Simulation summary

[HSE06 on r2SCAN geometries] low-density non-crystalline InGaZnO4 (mass density 4.75 g/cm³), Zn atom (bonded to 3 O; to 4 O without the defect; 2.47 Å from the defect) at an O vacancy (charge 0; the missing O was bonded to 2 In and 1 Zn; nearest metals In at 2.1 Å, In at 2.2 Å, Zn at 2.5 Å, Zn at 2.8 Å and Zn at 3.6 Å) (remark: such values missed their lab check; a learned potential made the glass): ⁶⁷Zn quadrupole coupling C_Q (eQV_zz/h) = 58.3 MHz